We ran r²SCAN on cubic tungstia and found that its shear modulus (Hill average) is 136.4 GPa, its Young's modulus (Hill average) is 347.8 GPa, its energy relative to the P6/mmm structure is -0.84 meV/atom, its Poisson's ratio (Hill average) is 0.275, its longitudinal speed of sound in a polycrystal is 7.914 km/s and its transverse speed of sound in a polycrystal is 4.407 km/s.
When In2BAsSb2 in Pm is calculated with PET-MAD-S 1.6 (machine-learned potential), the shear modulus (Hill average) is 27.15 GPa, the Young's modulus (Hill average) is 70.24 GPa, the Poisson's ratio (Hill average) is 0.293, the Vickers hardness (empirical estimate) is 4.100 GPa, the longitudinal speed of sound in a polycrystal is 3.991 km/s and the transverse speed of sound in a polycrystal is 2.158 km/s.
We ran SevenNet-l3i5 (machine-learned potential) on cubic barium lead oxide and found that its shear modulus (Hill average) is 60.23 GPa, its Young's modulus (Hill average) is 151.2 GPa, its elastic constant C11 is 198.4 GPa, its elastic constant C12 is 55.04 GPa, its elastic constant C44 is 53.60 GPa and its Poisson's ratio (Hill average) is 0.255.
We ran PET-OMAD-S (machine-learned potential) on Ag₂CuSn in P2₁/m, no. 11 and found that its shear modulus (Hill average) is 27.67 GPa and its Young's modulus (Hill average) is 76.01 GPa.